Calculated properties

Formula & Space group & Method & Result \\
\hline
rhombohedral Ga7Te10 & R32 & r²SCAN & density 5.28 g/cm^3; signed distance to the hull of all other phases (positive above) -3 meV/atom; cohesive energy of the solid 2.92 eV/atom \\
cubic Fe21Al2B6 & Fm-3m & r²SCAN & density 7.05 g/cm^3; signed distance to the hull of all other phases (positive above) 44 meV/atom; cohesive energy of the solid 5.07 eV/atom; D(E_F) 0.60 per eV per atom \\
tetragonal Al2SiSe & I-42d & r²SCAN & density 2.86 g/cm^3; signed distance to the hull of all other phases (positive above) 71 meV/atom; cohesive energy of the solid 3.97 eV/atom \\
tetragonal Ir2AuBe3 & P4/mmm & r²SCAN & density 14.69 g/cm^3; signed distance to the hull of all other phases (positive above) -16 meV/atom; cohesive energy of the solid 5.36 eV/atom; D(E_F) 0.17 per eV per atom \\